DFT results

When an α-cristobalite SiO2(101) surface carrying 4.9 fluorine atoms per nm² on which 0.6 oxygen atoms per nm² have then been exchanged for 2 F apiece (1.63 nm² supercell) is calculated with rev-vdW-DF2//r²SCAN+rVV10, the change in the vacuum level from the unmodified surface, with potentials aligned deep in the slab is 0.03 eV. We ran r²SCAN+rVV10 on initially bare GaN(10-10), after adsorbing 3.0 HCl per nm² (0.99 nm² cell) and found that its change in the vacuum level from the unmodified surface, with potentials aligned deep in the slab is 1.10 eV. When Si3N4(10-10) (β phase, clean starting surface, 1.5 replacements nm⁻², each 2 N by 3 O) (1.32 nm² supercell) is calculated with r²SCAN+rVV10 (remark: a rebuilt layer, which a real surface needn't reach), the change in the vacuum level from the unmodified surface, with potentials aligned deep in the slab is -0.39 eV. When Si(100) 2×1 with each dimer OH-capped on one atom and H-capped on the other, the OH-capped atoms all on the same side of the row, and 0.8 Cl per nm² substituted for OH (1.18 nm² supercell) is calculated with HSE06//r²SCAN+rVV10 (remark: r2SCAN+rVV10 missed its lab check on level shifts), the change in the vacuum level from the unmodified surface, with potentials aligned deep in the slab is 0.39 eV. When originally adsorbate-free diamond(100) with rows of non-buckled dimers in 2×1 order, with 2.0 H nm⁻² added by adsorption (1.01 nm² supercell) is calculated with RPBE//r²SCAN+rVV10 (remark: r2SCAN+rVV10 missed its lab check on level shifts; r2SCAN+rVV10's magnetism here may be an artefact), the change in the vacuum level from the unmodified surface, with potentials aligned deep in the slab is -0.38 eV. When AlN(10-10), with one NH2 on each top Al and one H on each top N, after adsorbing 6.5 HF per nm² (0.93 nm² supercell) is calculated with r²SCAN+rVV10, the change in the vacuum level from the unmodified surface, with potentials aligned deep in the slab is -0.03 eV. When hydroxylated monoclinic HfO2(001) with 7.6 μ-OH per nm², after adsorbing 3.8 HCl/nm² (1.05 nm² supercell) is calculated with rev-vdW-DF2//r²SCAN+rVV10, the change in the vacuum level from the unmodified surface, with potentials aligned deep in the slab is 1.13 eV. We ran RPBE//r²SCAN+rVV10 on hydroxyl-terminated cubic bixbyite In2O3(111) carrying 3.4 bridging OH groups per nm², after 0.6 OH groups per nm² were each replaced by one Cl (1.78 nm² supercell) and found that its change in the vacuum level from the unmodified surface, with potentials aligned deep in the slab is 0.35 eV. When a hydroxylated β-Ga2O3(010) slab with terminal and bridging OH densities of 5.8 and 5.8 nm⁻², respectively, plus 1.5 adsorbed HCl per nm² (1.37 nm² supercell) is calculated with RPBE//r²SCAN+rVV10, the change in the vacuum level from the unmodified surface, with potentials aligned deep in the slab is 0.13 eV. We ran HSE06//r²SCAN+rVV10 on HCl-covered hydroxylated α-Al2O3(0001) (bridging OH 15.3 nm⁻², HCl 1.5 nm⁻²) (1.37 nm² supercell) and found that its change in the vacuum level from the unmodified surface, with potentials aligned deep in the slab is 1.98 eV. We ran rev-vdW-DF2//r²SCAN+rVV10 on initially bare anatase TiO2(101), after replacing 3.4 O per nm² by S (1.16 nm² supercell) and found that its change in the vacuum level from the unmodified surface, with potentials aligned deep in the slab is 0.50 eV. We ran rev-vdW-DF2//r²SCAN+rVV10 on HF-adsorbed fluorinated m-ZrO2(-111) (rearranged, with surface F, 4.5 HF/nm²) (1.33 nm² supercell) (remark: a rebuilt layer, which a real surface needn't reach) and found that its change in the vacuum level from the unmodified surface, with potentials aligned deep in the slab is -0.25 eV.